Calculations on a Ga atom (bonded to 5 O and 1 H; to 4 O without the defect; 1.87 Å from the defect) at interstitial H (charge -1; as H on metal; nearest metals Zn at 1.6 Å, Ga at 1.9 Å, Zn at 2.3 Å, Ga at 2.8 Å and Ga at 3.0 Å) in a-In–Ga–Zn–O with cation ratio In:Ga:Zn = 2:3:1 with r²SCAN (remark: such values missed their lab check; a learned potential made the glass; usually not the lowest form at this charge) yield a ⁷¹Ga quadrupole coupling constant (C_Q) of -18.4 MHz and an asymmetry parameter η of the electric field gradient tensor of 0.60.

With PBEsol, we obtain for the asymmetric 22.6° grain boundary (13 -11 3)/(7 13 -9) (Σ13) in L12 Al3Sc (remark: not checked against measurements) a grain-boundary energy γGB of 1.01 J m⁻².